Computed values

formula  symmetry  case  functional  remark  result
Ta2N  P-31m  -  RPBE//rev-vdW-DF2  not checked against measurements  harmonic enthalpy of formation at 298 K (from solid Ta and N2 gas at 1 bar) -0.783 eV/atom
HfCl4 adsorbed on θ-TaN(0001) whose next N layer is fully replaced by NH  -  adsorbed as the whole molecule, 1.12 per square nanometre  RPA@PBEsol//r2SCAN+rVV10  not checked against measurements; an idealized termination  adsorption energy (negative if bound) -1.25 eV
SiGe (F-43m) with Bi on 6.25% of the Ge sites (1.5×10²¹ cm⁻³)  -  ordered alloy, periodic array of neutral dopants, at the undoped r2SCAN lattice, no spin-orbit coupling  TASK on r2SCAN geometries  the same calculation in HSE06 missed its lab check; the sampled k-points may miss some valleys  optical effective mass (undoped host with as many electrons in jellium) 0.380 m_e; unscreened plasma energy (undoped host with as many electrons in jellium) 2.31 eV
bilayer of WSSe (S-W-Se from the bottom) on MoSe2 sliding from AbA BaB to AbA CbC stacking  -  stacking written from the bottom layer up, anion sites capitalized, lattice mismatch fully accommodated by strain  LDA  not checked against measurements  lattice constant 3.216 Å; change in the electrostatic potential step (vacuum above minus below) -18.1 mV; switchable 2D polarization (half the magnitude of the change in the vertical dipole per area) 0.080 pC/m; sliding barrier (out of AbA BaB stacking) 31.49 meV per unit cell; sliding barrier per area (out of AbA BaB stacking) 3.516 meV/Å²; sliding barrier (out of AbA CbC stacking) 4.27 meV per unit cell
interstitial proton attached to O at the 180° domain wall lying in the (100) plane of the polar o-phase (Pca2₁) of Hf0.5Zr0.5O2  -  one defect of charge +1 per 51 Å² of wall, located at (0.25, 0.75, 0.25) of the non-polar parent cell, 3-coordinate oxygen site, cation species alternating plane by plane along c, tetragonal pattern conserved, polar layers in registry  PBEsol on r2SCAN+rVV10 geometries  not checked against measurements; the fixed cell favours places midway through a step; uncorrected for its images' field, which can attract the wall  binding energy to the wall (positive if they attract) 0.062 eV
amorphous phase of In-Ga-Zn-O with 1:2:1 cation stoichiometry  -  O atom (bonded to 1 In, 2 Ga and 1 Zn; 2.62 Å from the defect) at an O vacancy holding two H (charge 0; as two H on metals; the missing O was bonded to 1 In, 2 Ga and 1 Zn; nearest metals Ga at 1.8 Å, Ga at 2.1 Å, In at 2.1 Å, Zn at 2.6 Å and Zn at 3.6 Å)  r2SCAN  not checked against measurements; a learned potential made the glass; with the core hole its sign may differ  initial-state O 1s binding-energy shift (relative to its element's mean in the defect-free film) 0.28 eV; initial-state O 1s binding-energy shift (relative to the same atom without the defect) -0.15 eV
reaction C2* → 2 C* on Si-terminated tetragonal MoSi2(112)  -  -  optB88-vdW//rev-vdW-DF2  not checked against measurements; the surface itself rearranges  reaction energy (each species adsorbed separately) 0.42 eV
perovskite SrTiO3  -  (110) film clamped to the lattice of SrNbO3, space group Cc  LDA  not checked against measurements; its symmetry isn't settled  strain energy relative to the stress-free cell 112.7 meV per formula unit; mean in-plane stress (positive if tensile) 9.1 GPa; imposed biaxial strain (positive if tensile) 3.19 %
gas-phase dissociative ionization e⁻ + MoO2Cl(OEt) → MoO2(OEt) + Cl⁺ + 2 e⁻  -  -  r2SCAN-D4//ωB97X-D3(BJ)  not checked against measurements  thermochemical threshold energy at 0 K 17.48 eV
gaseous bis(1-dimethylamino-2-methyl-2-propoxo)nickel (Ni(dmamp)2)  -  O atom (bonded to C and Ni; one of 2 alike), free molecule  r2SCAN+rVV10  -  bond length O-C 1.40 Å; bond length O-Ni 1.83 Å
bare ruthenium(0001)  -  pentakis(dimethylamido)tantalum adsorbed on a full inhibitor layer of butanethiol (bound by BuSH → C4H9S* + ½ H2; 5.7 per nm²), supercell area of 1.57 nm²  optB88-vdW//r2SCAN+rVV10  not checked against measurements  molecular adsorption energy (negative if bound) -0.89 eV
zinc-blende SiC  -  H-on-C substitution (HC)  HSE06  a further charge may be stable  highest stable charge 3 e; lowest stable charge 0.00 e